We ran LDA on AlGaInAs3 [P3m1] and found that its energy of formation is -0.31 eV per atom.
When WMo2Nb [P4/mmm] is calculated with PBEsol, the density of states within about 0.4 eV of the Fermi level is 0.496 states/eV per atom, the highest zone-centre vibration of the computed cell is 278.8 cm⁻¹ and the energy of mixing from NbW3 and NbMo3 in the P4/mmm structure is -23.02 meV/atom.
We ran PET-OMat-S (machine-learned potential) on Ga3AlN3Sb [P3m1] (remark: doubtful: the cell is unstable against strain in DFT) and found that its elastic constant C11 is 195.5 GPa, its elastic constant C12 is 75.87 GPa, its elastic constant C13 is 26.59 GPa, its elastic constant C33 is 62.47 GPa and its elastic constant C44 is -77.92 GPa.
We ran PBEsol on CaIn2SnO6 [R3] (at 6 GPa) (remark: without LO-TO splitting) and found that its top optical phonon is 627 cm⁻¹.
When Ga7As4Sb3 [R3m] is calculated with HISS+SOC, the calculated smallest direct gap is 0.149 eV.
When BaMg3La2 [P4/mmm] is calculated with MACE-MPA-0 (machine-learned potential) (remark: without LO-TO splitting), the top optical phonon is 195 cm⁻¹.
When Bi4Sr4RbK3 [I4mm] is calculated with HSE06, the volume is 46.8 Å³ per atom.
We ran HSE06 on Al2PtRu [P4/mmm] and found that its lowest optical phonon at the zone centre (negative if imaginary) is 142.6 cm⁻¹.